SrGeS2 (Pmc21) by r2SCAN => square root of the per-axis mean-square displacement (MSD) of Sr at 298 K 0.100 angstrom, square root of the per-axis mean-square displacement (MSD) of Ge at 298 K 0.106 angstrom, square root of the per-axis mean-square displacement (MSD) of S at 298 K 0.103 angstrom
InGa4Sb5 (R3m) by r2SCAN+rVV10 => square root of the per-axis mean-square displacement (MSD) of In at 298 K 0.133 angstrom, square root of the per-axis mean-square displacement (MSD) of Ga at 298 K 0.113 angstrom, square root of the per-axis mean-square displacement (MSD) of Sb at 298 K 0.110 angstrom